Simulation summary

We ran DFT-PBEsol on tin substituting for germanium in Pt₇AlGe₂ (I4/mmm, No. 139) (site fraction 1/6) and found that its ΔE_sub is 0.35 eV.